Simulation summary

HfMoSi4 in P4/mmm, (110) surface, 9.1 Å film | r2SCAN meta-GGA | calculated energy gap 0.00 eV
H6NiSr in No. 166, (11-20)-oriented surface, 11.6-Å-thick slab | r2SCAN meta-GGA | calculated energy gap 2.24 eV
CuNi3 in No. 12, (010)-oriented surface, 6.2-Å-thick slab | HSE06 hybrid DFT | calculated energy gap 0.00 eV
Sr4IrPd in C2/c, (001) surface, 6.4 Å film | DFT (PBEsol) | calculated energy gap 0.00 eV
WMo2Ru3 in P-6m2 | HSE06 hybrid DFT | calculated energy gap 0.00 eV
Sc3PtZn3Si2 in P-62m, (10-10) surface, 16.9 Å film | DFT (PBEsol) | calculated energy gap 0.00 eV
Ga4InN3PSb in No. 8 | WC | calculated energy gap 0.00 eV
MoTe6V2 in No. 12 | r2SCAN+rVV10 | calculated energy gap 0.00 eV
PdTi, (010) slab, about 11 Å thick, orientation given in the ordered crystal's axes, with nickel in place of the outermost palladium | DFT (PBEsol) | calculated energy gap 0.00 eV
GaIr2Ni5 in No. 69, (110)-oriented surface, 8.3-Å-thick slab | HSE12s | calculated energy gap 0.00 eV
AuPt2Zn in No. 15 | HSE06 hybrid DFT | calculated energy gap 0.00 eV
HfCoAl2 in Cmcm, (001) surface, 13.2 Å film | HSE06 hybrid DFT | calculated energy gap 0.00 eV
Cs2PoI6 in Fm-3m, (111) surface, 20.3 Å film | r2SCAN meta-GGA | calculated energy gap 1.91 eV
BaCl6InLi in No. 149, (11-20)-oriented surface, 9.9-Å-thick slab | HISS | calculated energy gap 5.27 eV
CaCl4Cs2 in No. 139 | optB88-vdW | calculated energy gap 4.93 eV
C2N2H5Cl in Cmc21, sheet, 3 layers | HISS | calculated energy gap 5.60 eV